beta-gallium nitride, under 4 GPa by DFT-PBE => calculated minimum direct band gap 1.710 eV [measured: GaN (zincblende, F-43m) at ambient pressure: band gap = 3.23 eV (direct, modulated photoreflectance)]
Ba$_{2}$SnTe$_{4}$ (I4/mmm) by PET-OMAD-S (machine-learned potential) => cell volume per atom 38.9 Å^3/atom
TiSn$_{2}$N$_{4}$ (I$\bar{4}$2d) by PET-MAD-S 1.6 (machine-learned potential) => isotropic shear modulus μ (Hill approximation) 48.92 GPa, modulus of elasticity (Hill average) 131.6 GPa, C$_{11}$ 168.7 GPa, C$_{12}$ 129.5 GPa, C$_{13}$ 120.3 GPa, C$_{33}$ 196.3 GPa
La2FeScO6 (P4/mmm), at 5 GPa by MACE-MPA-0 (machine-learned potential) => cell volume per atom 12.5 Å^3/atom